Calculated properties

At the DFT (LDA) level, ordered InBr0.5I0.5 (Amm2) shows a lowest zone-center optical phonon frequency (negative if imaginary) of 14.27 1/cm.